crystal & symmetry & case & functional & remark & result \\
\hline
Ga1 In1 O4 Zn1 & R3m & Pt atom occupying a Ga lattice site (Pt$_{Ga}$) & HSE06 & spin-orbit coupling matters here, and is left out; less sure for a partly filled d or f shell; the host's gap may be too narrow & transition level above valence band (+1/0) 0.99 eV; transition level below conduction band (+1/0) 2.05 eV; transition level above valence band (0/-1) 2.09 eV; transition level below conduction band (0/-1) 0.95 eV \\
diamond cubic Si & - & substitutional Cu impurity (Cu$_{Si}$), charge +1, spin 1, about C3v symmetry, nucleus: Si with 3 Si at 2.34 to 2.38 Å and 1 Cu at 2.35 Å, 2.35 Å from the atom with the most spin, mean of 3 alike & HSE06 & the ground state is unsure & net spin on the atom (in its Voronoi cell) 0.254 electrons; net s spin on the atom (in its PAW sphere) 0.014 electrons; net p spin on the atom (in its PAW sphere) 0.101 electrons; net d spin on the atom (in its PAW sphere) 0.004 electrons \\
the gas-phase dissociation FeO⁻ → Fe + O⁻ & - & - & ωB97M-V//ωB97X-D3(BJ) & not checked against measurements; spin-contaminated & dissociation energy at 0 K 3.93 eV \\
EI fragmentation AcOH + e⁻ → [OH]⁺ + CH$_{3}$CO + 2e⁻ (gas phase) & - & parent molecule: acetic acid & r2SCAN-D4//ωB97X-D3(BJ) & - & thermochemical threshold energy at 0 K 17.52 eV \\